Compound & System & Functional & Remark & Total co-adsorption energy of the two molecules in the initial state, negative for binding [eV] & ΔE (separated reactants → separated products) [eV] \\
\hline
amorphous SiO$_{2}$ surface with an OH density of 4.1 nm⁻² & etch step (*O)2SiF(OH) + HF(g) + H2O(g) → (*O)2SiF2 + H2O(g) + H2O(g) (HF replacing OH, with H2O as the proton's relay), at a site where one Si atom starts bonded to F at 1.59, O at 1.59, O at 1.61, O at 1.63 Å, 1.45 nm² cell & rev-vdW-DF2//r2SCAN+rVV10 & not checked against measurements; one patch of a glass that a learned potential made; one site of one small amorphous model; the reference surface relaxed to a lower form; the surface is metastable, as it has a lower form & -1.24 & -0.20 \\